First-principles data

Task: estimate the r2SCAN result for hydrogen in an interstitial position paired with antisite arsenic on the gallium sublattice in GaAs (defect charge +1, point group C3v).
Answer: bond length H-As (at the defect, 64-site cell, one k-point) 1.532 Å and net spin moment 0 μB